(1 0 0) tetragonal RbLiSe surface [P4/nmm], film 16.0 angstroms in thickness
functional: LDA
electron affinity: 2.19 eV

SnS [Cmc21], sheet, 5 layers
functional: rVV10
electron affinity: 3.67 eV
experiment: SnS (Pnma): electron affinity 3.65 eV (single crystal, 300 K, XPS and IPES)

(11-20) trigonal HgAlSCl surface [P3m1], film 3.6 angstroms in thickness
functional: HSE06
electron affinity: 2.55 eV

(1 0 0) tetragonal Cs2TlVSe4 surface [I-42m], film 12.7 angstroms in thickness
functional: vdW-DF2
electron affinity: 3.96 eV

(1 0 0) tetragonal Cs2RuO2Cl4 surface [I4/mmm], film 10.9 angstroms in thickness
functional: PBEsol
electron affinity: 5.20 eV

(1 0 0) orthorhombic Na2PdSe2 surface [Cmc21], film 7.4 angstroms in thickness
functional: HISS
electron affinity: 2.99 eV

MnGeS4 [C2/m], sheet, 2 layers
functional: HSE06
remark: doubtful
electron affinity: 6.24 eV

(11-20) trigonal BeCdZnTe3 surface [P3m1], film 8.5 angstroms in thickness
functional: HSE06
electron affinity: 3.10 eV

monoclinic YClBr2 [C2/m], two-dimensional (2D) nanosheet, 3 ML
functional: HISS
electron affinity: 3.06 eV

(1 0 0) tetragonal AgZnPO4 surface [I-4], film 12.8 angstroms in thickness
functional: SCAN+rVV10
electron affinity: 4.85 eV

(0 0 1) monoclinic Zn2ZrF8 surface [C2/m], film 8.5 angstroms in thickness
functional: r2SCAN
electron affinity: 3.04 eV

(0 1 0) monoclinic AgGaSTe surface [Cc], film 4.2 angstroms in thickness
functional: HSE06
electron affinity: 3.30 eV

Rb2TeAt6 [I4/m], (101) surface, 20.2 Å film
functional: HSE06
electron affinity: 4.15 eV

MgCu2SiSe3Te [Cm], (010) surface, 4.1 Å film
functional: HSE06
electron affinity: 3.42 eV

HfS2Cl2, iodine incorporated on the chlorine sublattice in a sheet, 1 in every 12 substituted
functional: HSE06
electron affinity: 3.94 eV

(1 1 0) monoclinic NaLiZnSe2 surface [C2/m], film 7.6 angstroms in thickness
functional: PBEsol
electron affinity: 3.04 eV